Formula; Symmetry; Theory; Bulk modulus [GPa]
AgNiF5; C2/c; r2SCAN+U; 43
TcCo2In4; P4/mmm; r²SCAN; 99
Nb2RuB2; P4/mnc; r²SCAN; 283
Zr3O3N2; Cmcm; r²SCAN; 184
TiIrSi; Pnma; r²SCAN; 226
B20 chromium monosilicide; -; r²SCAN; 159
MnNiAs; Pnma; r²SCAN; 125
NiAuGe2; P-3m1; r²SCAN; 128